Simulation summary

1. Ni6Sn2B (Fm-3m): r²SCAN states at Fermi level with spin-orbit coupling 0.60 per eV per atom
2. In₄MnMgS₈ (R3m, rhombohedral): r²SCAN bulk modulus 73 GPa
3. VLiRb₂S₄ (Fddd, orthorhombic): r²SCAN+rVV10 gap slope with pressure -44.2 meV/GPa, calculated gap slope with log volume 0.81 eV, calculated least direct gap slope with log volume 0.81 eV, hydrostatic bulk modulus 18.3 GPa
4. La₃GeS₂ (Immm, orthorhombic): r²SCAN+rVV10 formation energy -2.02 eV per atom
5. NaCeBr4 (C2/m): r²SCAN+rVV10 magnetisation 0.058 T
6. BiMnBr5 (C2/c): r²SCAN+U+rVV10 mean electron effective mass 0.35 electron masses
7. Ir₄NaP₁₂ (Im3̄, cubic): r²SCAN electrons per atom (filled shells, Ir 5d) 7.7, band centre from the Fermi level (filled shells, Ir 5d) -4.95 eV, electrons per atom (filled shells, P 3p) 3.4, band centre from the Fermi level (filled shells, P 3p) -5.80 eV
8. CuPtPd₂ (Cmmm, orthorhombic): r²SCAN unscreened plasma energy of free electrons 6.81 eV, least unscreened plasma energy over polarisations 6.31 eV, plasmonic quality −ε1/ε2 at 633 nm 0.93, sunlight absorbed by an opaque piece 23 %, daylight through a 10 nm film 24 %, width of hyperbolic range 0.00 eV
9. CsCaI2Br (P4/mmm): r²SCAN+rVV10 mean electron effective mass 0.59 electron masses
10. ZrCuAu2 (Pmmn): r²SCAN elastic constant (C44) 48.9 GPa, elastic constant (C55) 31.3 GPa, elastic constant (C66) 39.3 GPa
11. Ga₅Rh₆Mg (Immm, orthorhombic): r²SCAN permittivity at 633 nm (ε1) 3.6, permittivity at 633 nm (ε2) 16
12. Ni₂NaRb₂F₇ (I4/mmm, tetragonal): r²SCAN+U hole mass (in the ab plane) 40 m_e